Computed values

Calculations on the aqueous-phase H2O2 oxidation of the Si(SiH3)2(OH)-SiH3 cluster model of Si at its Si-Si bond (microsolvated by 4 additional H2O, etchant at 1 M, multistep oxidative route, not the lowest identified) with PBE0-D3(BJ)/SMD//B3LYP-D4 (remark: this method missed its lab check) yield a Gibbs energy barrier at 25 °C (largest rise from the reactants or any minimum reached first) of 81.8 kJ/mol. With ωB97M-V/SMD//B3LYP-D4 with 12 explicit outer waters and a learned potential's vibrations, we obtain for the aqueous conversion of [La(NH2OH)(OH)(H2O)6]²⁺ (square antiprismatic, singlet, ligand bound by 1 amine N, protonated at O on N) to [La(NH2O)(H2O)6]²⁺ (dodecahedral, singlet, ligand bound by 1 O on N and 1 amine N) (balanced by liquid water; ligand, in any protonation state: hydroxylamine) (remark: not checked against measurements; unsure by about 10 kJ/mol) a standard Gibbs energy change at 25 °C of 14.0 kJ/mol. With DD-RSH-CAM, we obtain for La on Ga's site in alpha-Ga2O3 (space group R-3c) (remark: a further charge may be stable) a highest stable charge of 1 e. Calculations on Ta on the Hf site (TaHf) in hafnium(IV) oxide (space group Pca21) (charge 0, spin 1/2, about C1 symmetry, nucleus: Hf with 7 O at 2.04 to 2.25 Å, 3.52 Å from the atom with the most spin) with PBEsol on HSE06 geometries (remark: hardly checked against measurements for such a metal; the electron may be partly the host's own; the isotropic part lacks core polarization) yield an isotropic ¹⁷⁷Hf hyperfine coupling a of 10.9 MHz and an axial ¹⁷⁷Hf hyperfine coupling b (A∥ = a + 2b) of -0.32 MHz. Calculations on the band of the O-C stretch of CH3 bonded to O (the 3rd highest in wavenumber of 3 such; one mode per cell) at the reacting site after the step O-H* + Hf(OMe)4 → O-Hf(OMe)3* + MeOH on α-cristobalite SiO2(101) with 4.9 single silanols per nm² (1.6 nm² cell) with r2SCAN+rVV10 (remark: such values missed their lab check in r2SCAN+rVV10; the product may have lower forms) yield a harmonic wavenumber of 1062 cm-1 and a harmonic wavenumber with D in place of H of 1046 cm-1. With rev-vdW-DF2, we obtain for a 6-atom Zn cluster on monolayer h-BN (lowest form found, unreacted with the surface) (remark: the same calculation in r2SCAN+rVV10 missed its lab check; a larger cell may hold a lower, longer shape) a binding energy per atom against isolated adatoms (positive if bound) of 0.14 eV, an energy to detach one atom as an isolated adatom of 0.15 eV, an energy per atom relative to the bulk metal of 0.84 eV, a binding energy per atom against free atoms (positive if bound) of 0.26 eV, an energy to split into adsorbed clusters of 4 and 2 atoms of 0.26 eV and an energy to split into adsorbed clusters of 3 and 3 atoms of 0.48 eV. With HSE06, we obtain for the Ga-N pair (GaGe–NGe) in germanium-I (lowest-energy structure taken separately for each charge) a relaxation volume (charge 0) of -26.7 Å³, a slope of the formation energy with tensile biaxial strain in the (001) plane (charge 0) of 157 meV/%, a slope of the formation energy with tensile strain under uniaxial stress along [110] (charge 0, minimum over orientations) of 75 meV/% and a slope of the formation energy with tensile strain under uniaxial stress along [110] (charge 0, maximum over orientations) of 78 meV/%. With binary-encounter-Bethe (BEB) theory on Hartree-Fock orbitals with an ωB97M-V threshold, we obtain for gaseous ZnEt(NH2) (name: amido(ethyl)zinc) (remark: this method missed its lab check) a peak total electron-impact ionization cross section of 11.2 Å².